{"compound": "monoclinic HfO₂", "system": "S–Lu defect pair (S_O–Lu_Hf), charge 0, spin 1/2, on the O site with 3 Hf at a mean 2.08 Å, about C1 symmetry, nucleus: O with 2 Hf at 2.02 to 2.08 Å and 1 Lu at 2.17 Å, 3.06 Å from the atom with the most spin", "method": "r²SCAN on HSE06 geometries", "remark": "this charge is never the stable one; in a test radical the isotropic part was over 25% off the all-electron value", "isotropic ¹⁷O hyperfine constant A_iso [MHz]": -7.19, "¹⁷O dipolar hyperfine coupling T (A∥ = a_iso + 2T) [MHz]": -3.38}
{"compound": "alpha-Al₂O₃", "space_group": "R3̄c, No. 167", "system": "Zr–C defect pair (Zr_Al–C_Al), charge -1, spin 1/2, about C1 symmetry, nucleus: O with 3 Al at 1.77 to 1.88 Å, 2.45 Å from the atom with the most spin", "method": "DD-PBE0 on HSE06 geometries", "remark": "this charge is never the stable one", "isotropic ¹⁷O hyperfine constant A_iso [MHz]": -24.1, "¹⁷O dipolar hyperfine coupling T (A∥ = a_iso + 2T) [MHz]": -4.90, "¹⁷O quadrupolar coupling constant CQ [MHz]": 3.38, "atomic spin population (Voronoi partitioning) [electrons]": 0.029}